r2SCAN gives N_O in amorphous In-Ga-Zn-O (In:Ga:Zn = 1:3:2) (charge state 0, N–Ga bond length 1.92 Å, N–In bond lengths 2.12 and 2.12 Å) (remark: a learned potential made the glass) a Bader charge of that N of -1.14 e. r2SCAN gives N on O's site in amorphous In-Ga-Zn oxide (In:Ga:Zn = 2:2:1) (charge 0, with N bonded to Ga at 1.93 Å, In at 2.08 Å, In at 2.16 Å, Zn at 2.39 Å) (remark: a learned potential made the glass) a Bader charge of that N of -1.17 e. r2SCAN predicts that N_O in amorphous In-Ga-Zn-O (In:Ga:Zn = 3:1:1) (charge 0, with N bonded to Zn at 2.02 Å, In at 2.19 Å, In at 2.19 Å, In at 2.24 Å) (remark: a learned potential made the glass) has a Bader charge of that N of -1.22 e. r2SCAN gives a substitutional nitrogen impurity (N_O) in an amorphous oxide of In and Ga in the atomic ratio 3:1 (charge 0, with N bonded to Ga at 2.05 Å, In at 2.12 Å, In at 2.15 Å, In at 2.39 Å) (remark: a learned potential made the glass) a Bader charge of that N of -1.19 e. r2SCAN gives a substitutional nitrogen impurity (N_O) in an amorphous oxide of In and Zn in the atomic ratio 5:1 (q = 0, d(N–In) = 2.10, 2.16, 2.18 Å) (remark: a learned potential made the glass) a Bader charge of that N of -1.10 e. r2SCAN gives N on O's site in amorphous In-Ga-Zn oxide (In:Ga:Zn = 1:4:1) (charge 0, with N bonded to Ga at 1.85 Å, Ga at 1.93 Å, Ga at 1.97 Å) (remark: a learned potential made the glass) a Bader charge of that N of -1.19 e. r2SCAN predicts that N_O in amorphous In-Ga-Zn-O (In:Ga:Zn = 5:1:3) (charge state 0, N–Zn bond length 1.87 Å, N–In bond lengths 2.07 and 2.10 Å) (remark: a learned potential made the glass) has a Bader charge of that N of -1.11 e. r2SCAN gives N on O's site in amorphous In-Ga-Zn oxide (In:Ga:Zn = 2:1:1) (charge 0, with N bonded to Ga at 1.86 Å, Ga at 1.90 Å, Zn at 2.04 Å, In at 2.14 Å) (remark: a learned potential made the glass) a Bader charge of that N of -1.36 e. r2SCAN gives N_O in a-InGaZnO4 (cooling rate 3 K/ps) (charge 0, with N bonded to Ga at 1.89 Å, Zn at 1.94 Å, In at 2.20 Å, Zn at 2.26 Å) (remark: a learned potential made the glass) a Bader charge of that N of -1.21 e. r2SCAN gives N on O's site in amorphous In-Ga-Zn oxide (In:Ga:Zn = 4:2:3) (charge 0, with N bonded to Ga at 1.92 Å, Zn at 2.07 Å, Zn at 2.13 Å, In at 2.30 Å) (remark: a learned potential made the glass) a Bader charge of that N of -1.24 e. r2SCAN gives N_O in amorphous In-Ga-Zn-O (In:Ga:Zn = 1:1:2) (charge 0, with N bonded to Zn at 1.97 Å, Zn at 2.04 Å, Ga at 2.06 Å, In at 2.14 Å) (remark: a learned potential made the glass) a Bader charge of that N of -1.23 e. r2SCAN gives a substitutional nitrogen impurity (N_O) in an amorphous oxide of In and Ga in the atomic ratio 2:1 (charge 0, with N bonded to Ga at 1.92 Å, Ga at 1.92 Å, In at 2.37 Å, In at 2.49 Å) (remark: a learned potential made the glass; a lower form of another sort isn't counted) a Bader charge of that N of -1.24 e.